Simulation summary

## aqueous [Y(NH2OH)(H2O)7]³⁺, square antiprismatic, singlet, ligand bound by 1 O on N, protonated at amine N; ligand, in any protonation state: hydroxylamine
ωB97M-V/SMD//B3LYP-D4 with no outer waters results
Wiberg bond order from Y to the ligand's O on N: 0.50
WBI_min(Y–OH2): 0.28
largest Y–O(water) Wiberg bond index: 0.32